Calculated properties

transition-state theory on r²SCAN+rVV10 gives the reaction O-H* + Mo(cht)(CO)3 → O-Mo(CO)3(cht·H)* (Mo(cht)(CO)3 = tricarbonyl(cycloheptatriene)molybdenum) at a full inhibitor layer of (dimethylamino)trimethylsilane (bound by SiMe3(NMe2) + H* → SiC3H9* + C2H7N; 2.8 per nm²) on amorphous SiO2 surface bearing 4.1 OH groups per nm² (cell footprint 1.45 nm², gas pressure set to 10 Pa) (remark: not checked against measurements; an upper limit; from a constrained structure, not a true saddle; one patch of a glass that a learned potential made; the slab has a lower form; the true top may be higher; with estimated vibrations) an Arrhenius parameter Ea for the rate constant from the adsorbed state at 250 °C of 2.28 eV, a log10 of the forward prefactor in s⁻¹ at 250 °C, with the adsorbed state as the initial state of 12.6, a base-10 logarithm of the unimolecular rate constant from the adsorbed state in s⁻¹ at 250 °C of -9.4 and a log10 of the reaction probability at 250 °C of -22.5.
transition-state theory on rev-vdW-DF2//r²SCAN+rVV10 gives the reaction N-H* + Mo(NMe2)4 → N-Mo(NMe2)3* + HNMe2 (Mo(NMe2)4 = tetrakis(dimethylamido)molybdenum) at a full inhibitor layer of acetylacetone (enol) (bound by Hacac + NH2* → C5H7O2* + NH3; 3.4 per nm²), less one molecule per cell, on a-Si3N4 with an areal density of 4.3 per nm² for NH2 and 4.3 per nm² for NH (cell footprint 1.16 nm², gas pressure set to 10 Pa) (remark: not checked against measurements; its edge-sharing tetrahedra may be unusually reactive; one patch of a glass that a learned potential made; the slab has a lower form; with estimated vibrations) an Arrhenius parameter Ea for the rate constant from the adsorbed state at 250 °C of 3.88 eV, a base-10 logarithm of the unimolecular rate constant from the adsorbed state in s⁻¹ at 250 °C of -24.3 and a log10 of the reaction probability at 250 °C of -34.8.